At the r2SCAN level, tetragonal Zr4GeSi (I422) ((100) plane strained biaxially by -1.5%) shows a frequency of the lowest Γ-point optical mode (negative values denote imaginary frequencies) of 139.6 1/cm.
According to r2SCAN, W2PtIr (Amm2) has a λ_e-ph of 0.703 and a conduction-electron mean free path at 300 K of 2.923 nm.